Computed values

We ran r2SCAN+rVV10 on AlBa3Bi3 (Cmce) and found that its bulk modulus K is 31 GPa.